First-principles data

ωB97M-V/SMD//B3LYP-D4 with no outer waters run on [Ru(C5H7O2)(OH)3(H2O)] (solvent: water), octahedral, triplet, ligand bound by 2 carbonyl O; ligand, in any protonation state: acetylacetonate finished: orbital energy of the HOMO = -9.095 eV, LUMO eigenvalue (state may have diffuse character) = -1.139 eV, solvation free energy (continuum model) = -109.1 kJ mol⁻¹, dipole moment μ = 2.61 D
rev-vdW-DF2 run on reaction Mo((CH3)3CN)2(N(CH3)2)2* → Mo(CH3C(CH2)(CH3)N)((CH3)3CN)(N(CH3)2)2* + H* on Mo(321) precovered with 3.0 N(CH3)2 per nm², 1.67 nm² cell finished: TS C···H distance (bond cleavage) = 1.48 Å, imaginary frequency of the transition state (magnitude, rigid slab) = 1097 1/cm, net atomic Bader charges summed over the adsorbate in the transition state = -1.83 e, ΔE_ZPE‡ for the forward reaction = -0.07 eV
PBEsol at r2SCAN's lattice run on c-In2O3, Zr_{In}-O_{i} pair, charge -1, C1 symmetry finished: length of the O–Zr bond at the defect center in a supercell of 80 lattice sites with single-k-point sampling = 2.006 Å
optB88-vdW on rev-vdW-DF2 geometries run on pristine Pt(111), ordered monolayer of the carboxylic acid C12H24O3 (R-COOH → RCOO* + ½ H2, R = 11-hydroxyundecyl), 3.75 molecules per nm², 1 per cell (remark: not checked against measurements) finished: SAM formation energy per molecule vs the unfunctionalized surface and gas-phase precursor (negative if exothermic) = -1.58 eV
r2SCAN meta-GGA run on Ga-Zn-O in the amorphous phase (Ga:Zn at. ratio 5:1), O atom (neighbours Ga at 1.82 Å (which has 3 O), Ga at 1.82 Å (4 O), Zn at 2.17 Å (4 O); 2.9 Å from the defect) at an O vacancy with one H 2.3 Å away (charge 0; as H on metal; the missing O was bonded to 3 Ga; the metals nearest to the vacant site are Ga at 1.8 Å, Ga at 2.0 Å, Ga at 2.2 Å, Ga at 3.1 Å and Zn at 3.4 Å) (remark: not checked against measurements; a learned potential made the glass; this form is never the stable one in HSE06) finished: Fermi contact coupling A_iso of ¹⁷O = -37.0 MHz, ¹⁷O hyperfine tensor eigenvalue closest to zero = -25.0 MHz, ¹⁷O hyperfine principal value (intermediate in magnitude) = -25.6 MHz, ¹⁷O hyperfine tensor eigenvalue of greatest magnitude = -60.3 MHz
DLPNO-CCSD(T)/CBS//B3LYP-D4 plus ωB97M-V/SMD solvation run on the aqueous cleavage of the Si-H bond of SiH2(GeH3)-H (a cluster model of SiGe) by HF with H3O⁺, 3 further explicit waters, etchant at 1 mol/L, its parts already together, direct path with no adduct (remark: this method missed its lab check) finished: Gibbs free energy of activation ΔG‡ at 25 °C for the greatest climb from the reactants or any previously reached minimum = 108.0 kJ mol⁻¹, log10 of the reaction rate per bond in 1/s from the Eyring equation at 25 °C with the preassociated etchant complex at 1 M = -6.1
ωB97X-D3(BJ) run on gas-phase ligand-exchange reaction RuF5 + SiH(CH3)3 → RuHF4 + SiF(CH3)3 finished: length of the newly formed Ru–H bond in the first product = 1.55 Å, Mayer bond index for the Ru-H bond formed in the first product = 0.93, Hirshfeld stockholder charge on the first product's ruthenium atom = 0.88 e, length of the newly formed Si–F bond in the second product = 1.62 Å, Mayer bond order between the newly bonded Si and F atoms in the second product = 1.07, Hirshfeld atomic charge of Si in the second reaction product = 0.45 e
r2SCAN+rVV10 on r2SCAN geometries run on added Ag atom in a-Ga2O3, Fermi level at mid-gap (remark: not checked against measurements; a learned potential made the glass) finished: most stable charge state = 1 e
ωB97M-V//ωB97X-D3(BJ) run on gas-phase ion-pair formation e⁻ + Zr(SiMe3)(OMe)3 → Zr(SiMe3)(OMe)2⁺ (rearranged) + OCH3⁻ + e⁻ (remark: not checked against measurements) finished: thermodynamic threshold energy at 0 K = 9.00 eV
rev-vdW-DF2//r2SCAN+rVV10 run on GaN(10-10) with OH singly capping each uppermost Ga and H singly capping each uppermost N, at an adsorbed HCl loading of 8.1 per nm², reaction HCl(g) → HCl(surface, split or whole), 0.99 nm² cell (remark: not checked against measurements; a rebuilt layer, which a real surface needn't reach) finished: mean ΔE_rxn from zero up to this coverage = -1.01 eV, avg. reaction energy, initial coverage 6.1 nm⁻², final coverage as stated = -1.05 eV
HSE06 hybrid DFT run on an O vacancy with added H near the interface of amorphous HfO2 on amorphous SiO2, 1.5 Å into the amorphous SiO2 from interface 1 (remark: one site in one model; a metastable level; the defect moves or rebonds away from this site; includes a wider rearrangement of the stack; this method missed its lab check) finished: Et − Ev (0/-1), a-HfO2 = 3.36 eV
optB88-vdW on rev-vdW-DF2 geometries run on bare anatase TiO2(101), ordered monolayer of the alcohol C10H5F17O (R-OH → RO* + H*, R = 1H,1H,2H,2H-perfluorodecyl, H* on a surface anion), 2.58 molecules per nm², 1 per cell (remark: not checked against measurements; protons moved, so the layer isn't quite the equation's product) finished: SAM formation energy per molecule vs the unfunctionalized surface and gas-phase precursor (negative if exothermic) = -2.25 eV
r2SCAN meta-GGA run on Ga-Zn-O in the amorphous phase (Ga:Zn at. ratio 1:5), Zn atom (bonded to 4 O at 1.87 to 2.38 Å), defect-free, quenched sample 7 (remark: such values missed their lab check; a learned potential made the glass) finished: ⁶⁷Zn NQCC (C_Q) = 42.3 MHz, η (EFG) = 0.61
HSE06 ΔSCF on r2SCAN+rVV10 geometries run on wurtzite ZnO(10-10) fluorinated to 11.9 F/nm², surface O atom (bonded to 4 Zn; 1.7 Å below the adsorbate-free surface's top heavy atom) beside reacted XeF2 (split into FXe (on O) and F (on Zn)), coverage 0.75 per nm² (remark: its lab check passed, but had no case like this; the surface is metastable, as it has a lower form; other products may be lower) finished: binding energy Eb of the oxygen 1s level with respect to the vacuum level of the surface without adsorbates (calibrated to one measured line) = 537.17 eV, O 1s binding energy shift relative to the substrate peak = -0.07 eV
rev-vdW-DF2 run on surface reaction Co(CH2CHCH2)(CO)3_ads → Co(CH2CHCH2)(CO)2_ads + CO_ads over Co(0001) (remark: this method puts whole depositions too far uphill; a ligand is bound by another atom than usual) finished: ΔrE for separately adsorbed species = -0.52 eV
optB88-vdW//rev-vdW-DF2 run on atomic F adlayer on Rh(100), 1.16 nm² cell (remark: lies above a mixture of thinner and denser layers in rev-vdW-DF2) finished: E_form per adsorbate (mean, 16.3 nm⁻², F2(g) reference) = -2.24 eV
r2SCAN+rVV10//rev-vdW-DF2 run on reaction Al(N(CH3)2)(hfac)* → Al(N(CH3)2)* + hfac* on Al/Cu-terminated η2-CuAl(001) (axes b < c < a), hfac: hexafluoroacetylacetonate (remark: the same calculation in rev-vdW-DF2 missed its lab check; the barrier may be too low, as DFT didn't follow the whole path) finished: reaction barrier measured from the adsorbed reactant = 1.89 eV
rev-vdW-DF2 run on adsorbed aniline on the bare (10-10) surface of ruthenium, coverage 1.09 per nm², intact finished: min. d(C–Ru), adsorbate C to surface Ru = 2.15 Å
r2SCAN+rVV10 run on initially clean W(110) after adsorption of 7.1 Br atoms per nm², reaction Br(g) → Br(surface), 0.85 nm² cell (remark: this method missed its lab check) finished: mean ΔE_rxn from zero up to this coverage = -3.85 eV
r2SCAN meta-GGA run on TaP (#109), free-standing [100] NW (diameter 1.7 nm), 48 atoms per repeat, as Ta24P24 (remark: magnetic here, unlike the bulk, perhaps spuriously) finished: density of states at the Fermi level = 0.348 states/(eV atom)
r2SCAN+rVV10 run on Ag_4 on clean RuAl(110), unreacted with the surface (remark: this method missed its lab check; the program warned about an electronic state; the slab's magnetism may be an artefact) finished: energy of the non-flat (heaped or upright) geometry referenced to the flat-lying geometry = 1.02 eV
HSE06 ΔSCF on r2SCAN+rVV10 geometries run on hydroxylated m-HfO2(-111) termination (per nm²: 2.3 terminal OH, 2.3 μ-OH, 2.3 H2O), surface O atom (bonded to 2 H and Hf; donating an H bond to O; 0.2 Å below the adsorbate-free surface's top heavy atom) beside intact adsorbed MoO2Cl2, coverage 0.76 per nm² (remark: its lab check passed, but had no case like this; a bond of the surface opens) finished: binding energy Eb of the oxygen 1s level with respect to the vacuum level of the surface without adsorbates (calibrated to one measured line) = 538.45 eV, O 1s binding energy shift relative to the substrate peak = 3.73 eV
r2SCAN meta-GGA run on Ge (#227), ordered alloy formed by replacing 1 out of every 16 Ge atoms with Be, neutral Ge15Be cell of symmetry F-43m, in shear on (111) along [11-2], other stresses relaxed finished: strain normal to the shear plane at 42% shear strain = -0.7 %
r2SCAN meta-GGA run on O_i point defect near the interface of a-La2O3 on a-SiO2, 2.7 Å into the amorphous La2O3 from interface 1, bonded to 2 La + 1 O at charge 0, bonded to 3 La + 1 Si at charge -2 (remark: one site in one model; shallow levels aren't counted; includes a wider rearrangement of the stack; the defect moves or rebonds away from this site) finished: q(EF = E_VBM), a-La2O3 = 0.00 e, equilibrium defect charge in the n-type limit, EF = EC of amorphous La2O3 = -2 e